* Ba5P2O2 (Ima2), at 300 K: r2SCAN+rVV10 κL ∥ a (within one 100 nm grain) 0.48 W/(m K), lattice thermal conductivity along the b axis within a single 100 nm grain 0.81 W/(m K), intragrain lattice thermal conductivity along c for a grain size of 100 nm 0.78 W/(m K)
* triclinic C20H26O16Zn2 (P-1), hole transport: r2SCAN + spin-orbit coupling (remark: The holes are so heavy that they may hop rather than move in bands, which the calculation assumes) thermoelectric power (TEP) at 600 K with doping of 1e+18 per cubic centimetre 723 uV/K, thermoelectric power (TEP) at 600 K with doping of 1e+19 per cubic centimetre 525 uV/K, thermoelectric power (TEP) at 600 K with doping of 1e+20 per cubic centimetre 325 uV/K, thermoelectric power (TEP) at 600 K with doping of 1e+21 per cubic centimetre 108 uV/K
* monoclinic OsSc4Cl4 (C2/c): HSE06 + spin-orbit coupling (remark: The electrons are so heavy that they may hop rather than move in bands, which the calculation assumes) S (undoped, 600 K) 396 uV/K, S (undoped, 900 K) 352 uV/K
* monoclinic MgSb2Se4 (C2/m): r2SCAN + spin-orbit coupling (remark: The undoped crystal's own electrons and holes change the coefficient by 10 μV/K or more up to 10¹⁸ per cm³ at 900 K, and the second set's often at heavier doping and lower temperature too. Those values hang on the gap, and on giving electrons and holes the same relaxation time. r2SCAN usually makes a gap too narrow. HSE06 gives these bands a gap of 1.21 eV) intrinsic conductivity per unit relaxation time (σ/τ) along the best-conducting principal axis at T = 600 K 0.00083 ×10¹⁸ per Ω m s, intrinsic conductivity per unit relaxation time (σ/τ) along the best-conducting principal axis at T = 900 K 0.031 ×10¹⁸ per Ω m s, undoped electrical conductivity over relaxation time along the second principal axis at 600 K 0.00065 ×10¹⁸ per Ω m s, undoped electrical conductivity over relaxation time along the second principal axis at 900 K 0.022 ×10¹⁸ per Ω m s, undoped σ/τ along the least conducting axis at 600 K 0.00031 ×10¹⁸ per Ω m s, undoped σ/τ along the least conducting axis at 900 K 0.010 ×10¹⁸ per Ω m s
* tetragonal calcium tungsten oxide (CaWO4) (I41/amd): DFT-HSE06 clamped-ion dielectric permittivity ε(∞) 3.00, index of refraction 1.73, Δn 0.065, sub-bandgap reflectance 0.072, electronic polarizability 8.60 Å³ per formula unit [lab value: CaWO4 (scheelite, I41/a): electronic permittivity = 3.65 (in the basal plane), size of the birefringence = 0.016 (at 589 nm, natural); CaWO4 (tetragonal, I41/a): refractive index = 1.92 (anisotropic)]
* orthorhombic MgBa2S3 (Pnma), at 600 K: r2SCAN+rVV10 wavenumber below which modes carry 50% of the heat in a polycrystal with 100 nm grains 46 cm^-1, wavenumber below which modes carry 90% of the heat in a polycrystal with 100 nm grains 158 cm^-1
* hexagonal W3InO9 (P6mm): DFT-r2SCAN total magnetic moment per atom 0.00 μB per atom
* stannite-type SnHgCu2Se4, hole transport: r2SCAN + spin-orbit coupling (remark: The undoped crystal's own electrons and holes change the coefficient by 10 μV/K or more up to 10¹⁹ per cm³ at 300 K, up to 10²⁰ at 600 K and up to 10²⁰ at 900 K, and the second set's often at heavier doping and lower temperature too. Those values, of which some even have their sign reversed, hang on the gap, and on giving electrons and holes the same relaxation time. r2SCAN can close a real gap) thermoelectric power (TEP) at 900 K with doping of 1e+18 per cubic centimetre -71 uV/K, thermoelectric power (TEP) at 900 K with doping of 1e+19 per cubic centimetre -56 uV/K, thermoelectric power (TEP) at 900 K with doping of 1e+20 per cubic centimetre 98 uV/K, thermoelectric power (TEP) at 900 K with doping of 1e+21 per cubic centimetre 145 uV/K
* rhombohedral Pd2CaSr7O12 (R32), at 300 K: DFT-r2SCAN wavenumber below which modes carry 50% of the heat in a polycrystal with 100 nm grains 76 cm^-1, wavenumber below which modes carry 90% of the heat in a polycrystal with 100 nm grains 186 cm^-1
* ZnInGaTeSe3 (P1): r2SCAN+rVV10 and r2SCAN square of the largest thickness-shear coupling factor k 1.4 %, maximum effective transverse piezoelectric stress constant of a clamped thin film 0.20 C m⁻², maximum harvesting FOM (e31,f)²/(ε_0ε_r) 0.4 GPa
* orthorhombic Nb8BaO14 (Pbam): DFT-r2SCAN rms displacement of O along the a axis at 298 K 0.071 angstrom, square root of the b-axis mean-square displacement of O at 298 K 0.069 angstrom, u_rms,∥c(O, 298 K) 0.071 angstrom
* Cr2SnTeO8 (Cmmm): r2SCAN+U and HSE06 static εr 10.5